Simulation summary

With HSE06, we obtain for HgPb₃Se₆Sn₂ in C2/m (remark: doubtful: it includes the strain energy of another functional's geometry) an excess enthalpy over a mechanical mixture of C2/m Sn₅HgSe₆ and C2/m Pb₅HgSe₆ of 0.994 meV per atom.
Calculations on HgPb₄Se₆Sn in C2 with BEEF-vdW (remark: doubtful: it includes the strain energy of another functional's geometry) yield an excess enthalpy over a mechanical mixture of C2/m Sn₅HgSe₆ and C2/m Pb₅HgSe₆ of -0.410 meV per atom.